First-principles data

MgO2 (Pa-3), neutral Mg vacancy, 24-atom cell, Mg-rich
functional: r²SCAN
E$_{form}$: 8.9 eV

tetragonal Hf$_{8}$N$_{5}$ (P$\bar{4}$m2), neutral interstitial oxygen (O$_\text{i}$), 26-atom cell, Hf-rich growth conditions
functional: r²SCAN+rVV10
remark: doubtful: it includes the strain energy of another functional's geometry
E$_{form}$: -5.0 eV

trigonal NbSSe (P3m1), neutral interstitial copper (Cu$_\text{i}$), supercell size: 36 atoms, reference: pure elements
functional: PBE
remark: doubtful: it includes the strain energy of another functional's geometry
E$_{form}$: 0.1 eV

tetragonal Hf$_{2}$Ge (I4/mcm), neutral germanium vacancy (VGe), 24-atom cell, Ge-rich growth conditions
functional: PBE
E$_{form}$: 3.2 eV

Al3NO3 (R-3m), neutral Al vacancy (next to 1 N and 3 O), 28-atom cell, from the pure elements
functional: revPBE+D3
remark: doubtful: it includes the strain energy of another functional's geometry
E$_{form}$: 10.3 eV

trigonal Si$_{2}$GeSn (P3m1), neutral germanium on the silicon site (GeSi) (next to 1 Ge and 3 Si), supercell size: 36 atoms, reference: pure elements
functional: PBE
E$_{form}$: -0.1 eV

TiNbMoSi6 (P2), neutral Ti vacancy, 36-atom cell, from the pure elements
functional: PET-OMat-S (machine-learned potential)
E$_{form}$: 3.7 eV

rhombohedral Al$_{2}$NP (R3m), neutral phosphorus vacancy (VP), supercell size: 28 atoms, reference: pure elements
functional: LDA
E$_{form}$: 1.1 eV

cubic Al$_{3}$InP$_{4}$ (P$\bar{4}$3m), neutral indium vacancy (VIn), supercell size: 32 atoms, reference: pure elements
functional: PBEsol
E$_{form}$: 4.4 eV

GaBNSb (P3m1), neutral Ga vacancy, 36-atom cell, from the pure elements
functional: PET-OMat-S (machine-learned potential)
E$_{form}$: -0.2 eV

cubic Li$_{2}$RhGa (F$\bar{4}$3m), neutral lithium vacancy (VLi) (next to 4 Li and 4 Rh), supercell size: 32 atoms, reference: pure elements
functional: PBEsol
E$_{form}$: 1.2 eV

orthorhombic SnSi$_{3}$O$_{8}$ (Cmmm), neutral oxygen vacancy (VO) (next to 3 Si), supercell size: 24 atoms, reference: pure elements
functional: AM05
remark: doubtful: it includes the strain energy of another functional's geometry
E$_{form}$: 6.1 eV